DFT results

Formula  Space group  Case  Theory  Remark  Result
hydroxylated α-Al2O3(0001) termination with 15.3 μ-OH/nm²  -  surface Al atom (bonded to 5 O, and to F of the adsorbate; 1.3 Å below the adsorbate-free surface's top heavy atom; one of 2 alike) beside reacted SnF4 (split into F3HOSn (with OH from the slab, on O) and F (on Al)), surface concentration Γ = 0.73 nm⁻²  r2SCAN ΔSCF on r2SCAN+rVV10 geometries  its lab check passed, but had no case like this; its calibration, in a metal, may not carry over; other products may be lower  Al 2p3/2 core-electron binding energy (CEBE) from the adsorbate-free substrate's vacuum level on a scale anchored to one measured line 77.96 eV
amorphous In-Zn oxide (In:Zn = 1:2)  -  In atom (bonded to 6 O; 2.55 Å from the defect) at interstitial H (charge -1; as a hydroxyl; nearest metals Zn at 2.4 Å, Zn at 2.5 Å, In at 2.6 Å, In at 2.6 Å and In at 2.8 Å)  HSE06 on r2SCAN geometries  such values missed their lab check, which had only other elements; a learned potential made the glass; it may ionize in a larger cell; metals trap two of the electrons, and in HSE06 such forms are almost never as stable as charge +1; includes a lasting rearrangement of the glass  quadrupole coupling constant C_Q of ¹¹⁵In -146 MHz
silicon carbide  P63mc, No. 186  V_Si at the Si core of the basal-plane 90° Shockley partial, 4H polytype, Burgers vector 1/3⟨1-100⟩, line along ⟨11-20⟩, glide plane (0001), core structure: glide set, with the double-period reconstruction, one defect per 12.3 Å of line  HSE06 on r2SCAN geometries  not checked against measurements; a neighbour fills the vacancy at the core or in the bulk  (+2/+1) transition level above the bulk valence band maximum for the defect in bulk material 1.31 eV; (+1/-1) transition level above the bulk valence band maximum for the defect in bulk material 2.05 eV; (-1/-2) transition level above the bulk valence band maximum for the defect in bulk material 2.41 eV; (-2/-3) transition level above the bulk valence band maximum for the defect in bulk material 2.68 eV
a-Si3N4 slab terminated by NH2 (4.3 nm⁻²) and NH (4.3 nm⁻²)  -  reaction [C2H3O2]* + Hf(OiPr)4 → OiPr* + [C2H3O2]Hf(OiPr)3 (Hf(OiPr)4 = tetraisopropoxohafnium) at a full inhibitor layer of acetic acid (bound by AcOH + NH2* → C2H3O2* + NH3; 4.3 per nm²), 1.16 nm² of surface per supercell  r2SCAN+rVV10  one patch of a glass that a learned potential made; the slab has a lower form  qB(reacting Si, TS) from Bader charge analysis 3.20 e; qB(reacting Hf, TS) from Bader charge analysis 2.65 e
gas-phase dissociative electron attachment e⁻ + Ta(NtBu)(NEt2)3 → Ta(NtBu)(NEt2)2⁻ + NEt2  -  -  ωB97M-V//ωB97X-D3(BJ)  not checked against measurements  thermochemical threshold at 0 K 3.48 eV
amorphous 3:2:1 indium-gallium-zinc oxide  -  O atom (bonded to 3 In and 1 Ga; 2.57 Å from the defect) at an O vacancy holding one H (charge +1; as H on metal; the missing O was bonded to 2 In and 2 Ga; nearest metals In at 2.0 Å, Ga at 2.3 Å, In at 2.3 Å, Ga at 2.4 Å and In at 2.9 Å)  r²SCAN  such values missed their lab check; a learned potential made the glass; the sign means little, as η is near 1  ¹⁷O quadrupolar coupling constant C_Q 1.69 MHz; quadrupolar asymmetry parameter ηQ 0.92
C2H4* + O* -> CH2CH* + OH* on Ru (0001)  -  -  optB88-vdW//rev-vdW-DF2  not checked against measurements  reaction energy at infinite separation of the adsorbed species 0.43 eV
4H-SiC (P63mc) with Sb on 1.56% of the C sites (7.6×10²⁰ cm⁻³)  -  periodic array of neutral dopants, site beside 4 Si (hexagonal), at the undoped r2SCAN lattice, site symmetry 3m, no spin-orbit coupling  TASK on r2SCAN geometries  the same calculation in HSE06 missed its lab check; another form is close in energy, and other methods may prefer it  conductivity effective mass along c (pristine host, rigid-band model, same electron density) 0.497 m_e; basal-plane (⊥ c) electron conductivity mass of the pristine host under equivalent rigid-band n-type doping 0.373 m_e